Simulation summary

monoclinic HfO2 (space group P21/c), Ti-Li pair (Ti_Hf–Li_i) by PBE0 => pair binding energy (isolated defects minus complex) for Ti_Hf (q = +1) + Li_i (q = +1) ⇌ (Ti_Hf-Li_i) (q = +2) 0.33 eV, pair binding energy (isolated defects minus complex) for Ti_Hf (q = 0) + Li_i (q = +1) ⇌ (Ti_Hf-Li_i) (q = +1) 0.40 eV, pair binding energy (isolated defects minus complex) for Ti_Hf (q = -1) + Li_i (q = +1) ⇌ (Ti_Hf-Li_i) (q = 0) 0.78 eV, pair binding energy (isolated defects minus complex) for Ti_Hf (q = -2) + Li_i (q = +1) ⇌ (Ti_Hf-Li_i) (q = -1) 1.20 eV
HfZrO4 (space group Pc), Mg-W pair (Mg_Hf–W_Hf), chemically ordered alloy by PBE0 => charge-state transition level (+/0) referenced to the VBM 1.21 eV, charge-state transition level (0/−) referenced to the VBM 3.82 eV, charge-state transition level (−/2−) referenced to the VBM 4.25 eV, charge-state transition level (2−/3−) referenced to the VBM 5.33 eV
Ge3TeSe2 (space group P3m1), substitutional N on the Se site, Wyckoff position 1b at (1/3, 2/3, 0.8) by HSE06 => charge-state transition level (0/−) referenced to the VBM 0.00 eV, charge-state transition level (0/−) under the CBM 0.69 eV
hexagonal YH3 (space group P63cm), (10-10) facet, terminated by H over YH, H and YH3 by r2SCAN => surface energy σ 1.14 J/m^2
Hf2(CN2)N2 (space group P-3m1), self-trapped electron polaron by r2SCAN (remark: no self-trapped carrier was found) => stabilisation energy of the self-trapped state 0.00 eV
Ba3W2O9 (space group R-3c), O vacancy, site 18e at 0.85 0 0.25 by r2SCAN with HSE06 band edges (remark: further charges may be stable) => full width at half maximum of the emission band at room temperature for hole capture at charge +1 0.73 eV
La2MnIr3 (space group R-3m), (10-11) facet, terminated by La over MnIr2 by r2SCAN => WF 2.01 eV
InAlP (In content 75.4%) (space group F-43m), randomly substituted solid solution by r2SCAN+rVV10 => formation enthalpy -0.44 eV per atom